Calculated properties

We ran r2SCAN on tetragonal Cu3SbTe4(100) surface (space group I-42m) (film 12.1 angstroms in thickness) (remark: doubtful: the average over energy may be far from the value at the Fermi level itself, and can even change the other way) and found that its average DOS within approximately ±0.2 eV of the Fermi level is 0.381 states/eV per atom.